Calculated properties

Task: estimate the HSE06 result for tetragonal Fe5PtPd4 (space group #123) (remark: doubtful: the cell isn't fully relaxed).
Answer: density of states within about 0.4 eV of the Fermi level 0.396 states/eV per atom, spin polarisation near the Fermi level -52.15 % and largest spin moment on one atom 3.536 μB

Task: estimate the HSE06 result for Ca_Ag in cubic AgSnBi (space group #216) (1-in-8 replacement) (remark: doubtful: it includes the strain energy of another functional's geometry).
Answer: substitution energy -0.74 eV

Task: estimate the HSE06 result for a (11-20)-oriented surface of hexagonal PtPd3 (space group #187) (8.2 Å thick film).
Answer: calculated band gap 0.00 eV

Q: What does LDA give for the (10-10) surface of Ti2Ge (space group P-62m) (17.9 Å film)?
A: The work function is 3.66 eV.